DFT results

According to r2SCAN meta-GGA, a pair made of interstitial Zn and a N atom occupying an O lattice site in wurtzite ZnO (in the q = +1 charge state) has a net atomic charge from Bader analysis for one Zn atom 1.0 Å from the center of the defect of 1.16 e, a net atomic charge from Bader analysis for one Zn atom 1.9 Å from the center of the defect of 1.15 e, a net atomic charge from Bader analysis for one Zn atom 2.0 Å from the center of the defect of 1.20 e, a mean Bader charge on 3 O atoms at 2.5 Å from the defect centre of -1.28 e, a net atomic charge from Bader analysis for one Zn atom 2.6 Å from the center of the defect of 1.23 e and a net atomic charge from Bader analysis for one O atom 2.8 Å from the center of the defect of -1.27 e.

According to r2SCAN meta-GGA, a pair made of interstitial O and a Si atom occupying a Ga lattice site in ZnGaInO4 in No. 10 (Ga and Zn ordered in rows, charge +1, on the O site with 1 Ga at 1.94 Å and 3 In at 2.21 to 2.23 Å, atom: Zn with 5 O at 1.94 to 2.41 Å, 3.1 Å from the defect) has a ground-state Bader charge of Zn of 1.33 e and a defect-induced change in the Bader charge on zinc of 0.00 e.